Calculated properties

| Compound | Symmetry | System | Method | Remark | Result |
|---|---|---|---|---|---|
| extra Cd atom in amorphous fluorosilicate glass (SiOF) with 7% F | - | charge +1, mean over cells' lowest sites | r²SCAN | the glass is a bond-switching model | Bader partial charge of cadmium 0.89 e; spin moment of the whole cell (N↑ − N↓) 1 Bohr magnetons |
| molybdenum | Im-3m | Mo-site Cd at the energy barrier top for 1/2[1-11] shear on (110) | r²SCAN | - | Bader charge of Cd at the site nearest the fault plane -0.27 e; distance between cadmium and its closest atom, for Cd on the site nearest the fault plane 2.792 angstrom; cadmium Bader net charge away from the fault (bulk-like site) -0.25 e; shortest interatomic distance to Cd at a site far from the fault 2.801 angstrom; defect relaxation volume away from the fault, in the bulk-like region 3.0 Å^3 |